rhombohedral K4SrBr6 (space group R-3c) by r²SCAN+rVV10 shifted to the HSE06 gap -> onset of direct absorption at 1 per μm 5.55 eV, calculated onset above band gap 0.08 eV, onset of direct absorption at 10 per μm 6.35 eV, direct absorption at 589 nm 0.00 per μm, efficiency of an ideal solar cell 0.5 μm thick by direct absorption 0.0 %
monoclinic Rb2In2As3 (space group C2/m) by r²SCAN+rVV10 -> mean Bader charge (Rb) 0.75 e, mean Bader charge (In) 0.67 e, mean Bader charge (As) -0.95 e
Rb4Ca3F10 (space group I4/mmm) by r²SCAN shifted to the HSE06 gap -> refractive index at long wavelengths 1.43, electronic permittivity 2.05, refractive index at 589 nm 1.44, birefringence at long wavelengths 0.002, birefringence at 589 nm 0.002, Abbe number 99
orthorhombic TiAsSe (space group Immm) by r²SCAN -> shear modulus 73.5 GPa, Young's modulus 178 GPa, Poisson ratio 0.21, density 6.19 g/cm³, hydrostatic bulk modulus 102 GPa, universal anisotropy index 0.47
trigonal RbMnAsCl6 (space group P312) by r²SCAN+U+rVV10 shifted to the HSE06 gap -> onset of direct absorption at 1 per μm 4.56 eV, calculated onset above band gap 0.10 eV, onset of direct absorption at 10 per μm 4.63 eV, direct absorption at 589 nm 0.00 per μm, efficiency of an ideal solar cell 0.5 μm thick by direct absorption 0.0 %
monoclinic La2CoSnO6 (space group C2/m) by r²SCAN+U -> electron density of states mass 18 m_e, effective density of conduction states at 300 K 1.9e+21 per cm³, distance to the next conduction band of its spin 0.07 eV, hole mass 2.5 m_e, hole density of states mass 2.9 m_e, effective density of valence states at 300 K 1.2e+20 per cm³
orthorhombic CuCoF7 (space group Imma) by r²SCAN+U -> shear modulus 22.3 GPa, Young's modulus 54.6 GPa, Poisson ratio 0.22, density 3.67 g/cm³, hydrostatic bulk modulus 14.6 GPa, universal anisotropy index 6.7
monoclinic Cu3NiF6 (space group C2/m) by r²SCAN+U -> electrons per atom (filled shells, Cu 3d) 9.5, band centre from the valence band top (filled shells, Cu 3d) -2.78 eV, electrons per atom (filled shells, Ni 3d) 8.1, band centre from the valence band top (filled shells, Ni 3d) -3.69 eV, electrons per atom (filled shells, F 2p) 5.7, band centre from the valence band top (filled shells, F 2p) -5.14 eV
orthorhombic HfTi5Pt6 (space group Cmmm) by r²SCAN -> net moment 0.01 μB/atom
orthorhombic CsHgNpTe3 (space group Cmcm) by r²SCAN+rVV10 shifted to the HSE06 gap -> calculated onset above band gap 0.60 eV, onset of direct absorption at 10 per μm 2.10 eV, efficiency of an ideal solar cell 0.5 μm thick by direct absorption 21.0 %
orthorhombic ZrSnSe3 (space group Pnma) by r²SCAN+rVV10 -> bulk modulus 28 GPa
tetragonal YNb2Pd9 (space group I4/mmm) by r²SCAN -> electrons per atom (filled shells, Y 4d) 2.0, band centre from the Fermi level (filled shells, Y 4d) -2.62 eV, electrons per atom (filled shells, Nb 4d) 4.0, band centre from the Fermi level (filled shells, Nb 4d) -3.00 eV, electrons per atom (filled shells, Pd 4d) 9.2, band centre from the Fermi level (filled shells, Pd 4d) -3.15 eV
triclinic V3Pd6Pt2 (space group P-1) by r²SCAN -> energy of formation -0.31 eV/atom
tetragonal Cr2NiRh9 (space group P4/mmm) by r²SCAN -> plasma frequency 6.43 eV, rms Fermi velocity 4.85 ×10⁵ m/s, resistivity times mean free path 6.16 ×10⁻¹⁶ Ω m², lowest plasma frequency 5.72 eV, highest plasma frequency 6.76 eV, resistivity times mean free path along best axis 5.66 ×10⁻¹⁶ Ω m²
monoclinic Cu8Au3 (space group C2/m) by r²SCAN -> states at the Fermi level per eV per atom of its element (Cu 3d) 0.10, states at the Fermi level per eV per atom of its element (Au 5d) 0.078
orthorhombic HfOsSi (space group Ima2) by r²SCAN -> mean Bader basin volume (Hf) 12.4 Å³, mean Bader basin volume (Os) 20.0 Å³, mean Bader basin volume (Si) 14.2 Å³
monoclinic Ca2H3B5O11 (space group C2) by r²SCAN -> electron mass (at 23° from the normal to the ab plane) 0.57 m_e, electron mass (along b) 0.60 m_e, electron mass (at 4° from [10−1]) 0.69 m_e
MgCo4O8 (space group R3m) by r²SCAN+U -> nearest neighbours (Co–O) 1.82 Å, nearest neighbours (Mg–O) 2.02 Å
FeNiPtCu (space group I-4m2) by r²SCAN -> nearest neighbours (Fe–Ni) 2.58 Å, nearest neighbours (Fe–Pt) 2.58 Å, nearest neighbours (Ni–Cu) 2.58 Å
Ca2Pt2ZnSn3 (space group Cm) by r²SCAN -> interband ε2 (3 eV) 12, interband ε2 (5 eV) 7.0
tetragonal Sc4Sb2N (space group I4/mmm) by r²SCAN -> mean Bader charge (Sc) 1.49 e, mean Bader charge (Sb) -1.98 e, mean Bader charge (N) -2.00 e
tetragonal La2Rh5Cu2Sb (space group P4/mbm) by r²SCAN -> volume 17.3 Å³/atom
triclinic C13H17NOS (space group P-1) by r²SCAN+rVV10 -> mean Bader basin volume (C) 9.5 Å³, mean Bader basin volume (H) 6.5 Å³, mean Bader basin volume (O) 13.3 Å³, mean Bader basin volume (N) 10.6 Å³, mean Bader basin volume (S) 31.5 Å³
tetragonal Mg2Pt4Cu2B (space group I4/mmm) by r²SCAN -> plasma frequency 5.06 eV, rms Fermi velocity 7.85 ×10⁵ m/s, resistivity times mean free path 15.8 ×10⁻¹⁶ Ω m², lowest plasma frequency 4.86 eV, highest plasma frequency 5.44 eV, resistivity times mean free path along best axis 13.3 ×10⁻¹⁶ Ω m²